DFT results

scandium-doped TiO₂ anatase with interstitial hydrogen (1 Sc in place of Ti and 1 H_int in 16 formula units), stress-free Pm cell, most stable ordering found, in the frame of the ideal anatase cell with a ≤ b by PBEsol on r2SCAN+rVV10 geometries (remark: not checked against measurements) -> mean Born dynamical charge of titanium in the a direction 6.48 e, site-averaged b-axis Born effective charge of titanium 6.30 e, mean cc component of the Born effective charge tensor of Ti 5.61 e, mean Born dynamical charge of scandium in the a direction 4.71 e, site-averaged b-axis Born effective charge of scandium 4.07 e, mean cc component of the Born effective charge tensor of Sc 4.16 e
perovskite cell of 4 SrTiO₃ units with 1 of its strontium atoms replaced by barium, Pm phase, (110) thin film with +2% in-plane biaxial strain, axes a_pc ≤ b_pc by PBEsol on r2SCAN+rVV10 geometries (remark: not checked against measurements; for one orientation of the dopants) -> mean Born dynamical charge of titanium in the a direction 6.63 e, site-averaged b-axis Born effective charge of titanium 6.63 e, mean cc component of the Born effective charge tensor of Ti 6.04 e, mean Born dynamical charge of oxygen in the a direction -3.08 e, site-averaged b-axis Born effective charge of oxygen -3.08 e, mean cc component of the Born effective charge tensor of O -2.90 e
rutile TiO₂ codoped with 1 Al_Ti and 1 Ta_Ti per 8 f.u., lowest-energy arrangement considered, -2% biaxial epitaxial strain, (110) film, space group Cm, No. 8, ideal rutile axes ordered a ≤ b by PBEsol on r2SCAN+rVV10 geometries (remark: not checked against measurements; for one orientation of the dopants) -> mean Born dynamical charge of titanium in the a direction 5.73 e, site-averaged b-axis Born effective charge of titanium 5.73 e, mean cc component of the Born effective charge tensor of Ti 6.79 e, mean Born dynamical charge of aluminum in the a direction 3.60 e, site-averaged b-axis Born effective charge of aluminum 3.60 e, mean cc component of the Born effective charge tensor of Al 4.11 e
perovskite cell of 8 SrTiO₃ units with 4 of its strontium atoms replaced by barium, one quasi-random cell, (001) film at -1% biaxial strain, space group P42mc, pseudocubic axes a ≤ b by PBEsol on r2SCAN+rVV10 geometries (remark: not checked against measurements; for one orientation of the dopants) -> mean Born dynamical charge of titanium in the a direction 7.13 e, site-averaged b-axis Born effective charge of titanium 7.13 e, mean cc component of the Born effective charge tensor of Ti 5.95 e, mean Born dynamical charge of oxygen in the a direction -3.26 e, site-averaged b-axis Born effective charge of oxygen -3.26 e, mean cc component of the Born effective charge tensor of O -2.89 e
rutile cell of 12 TiO₂ formula units with 1 Ti replaced with Zn and 1 O atom removed, most favorable arrangement found, cell and ions relaxed, space group Pm, axes referred to ideal rutile, a ≤ b by PBEsol on r2SCAN+rVV10 geometries (remark: not checked against measurements) -> mean Born dynamical charge of titanium in the a direction 5.79 e, site-averaged b-axis Born effective charge of titanium 5.79 e, mean cc component of the Born effective charge tensor of Ti 6.96 e, mean Born dynamical charge of zinc in the a direction 2.48 e, site-averaged b-axis Born effective charge of zinc 2.48 e, mean cc component of the Born effective charge tensor of Zn 2.35 e
perovskite SrTiO3 with 4 Ca for Sr in 8 formula units, one quasi-random cell, (001) film at -1% biaxial strain, space group Pm, pseudocubic axes a ≤ b by PBEsol on r2SCAN+rVV10 geometries (remark: not checked against measurements; for one orientation of the dopants) -> mean Born dynamical charge of titanium in the a direction 7.02 e, site-averaged b-axis Born effective charge of titanium 7.09 e, mean cc component of the Born effective charge tensor of Ti 6.29 e, mean Born dynamical charge of oxygen in the a direction -3.17 e, site-averaged b-axis Born effective charge of oxygen -3.21 e, mean cc component of the Born effective charge tensor of O -2.94 e
(110)-oriented TiO₂/SnO₂ superlattice in the rutile structure, sublayers of 2 and 2 cation planes, stress-free P1̄ structure, axes as in undistorted rutile, ordered a ≤ b by PBEsol on r2SCAN+rVV10 geometries (remark: not checked against measurements) -> mean Born dynamical charge of titanium in the a direction 4.96 e, site-averaged b-axis Born effective charge of titanium 4.80 e, mean cc component of the Born effective charge tensor of Ti 7.06 e, mean Born dynamical charge of tin in the a direction 4.60 e, site-averaged b-axis Born effective charge of tin 4.64 e, mean cc component of the Born effective charge tensor of Sn 4.41 e
TiO₂ with a rutile-type crystal structure, (100) film strained 25% of the way to the lattice of SnO2, space group Pnn2, the ideal rutile cell's axes by PBEsol on r2SCAN+rVV10 geometries (remark: not checked against measurements) -> mean Born dynamical charge of titanium in the a direction 6.22 e, site-averaged b-axis Born effective charge of titanium 6.46 e, mean cc component of the Born effective charge tensor of Ti 7.43 e, mean Born dynamical charge of oxygen in the a direction -3.11 e, site-averaged b-axis Born effective charge of oxygen -3.23 e, mean cc component of the Born effective charge tensor of O -3.72 e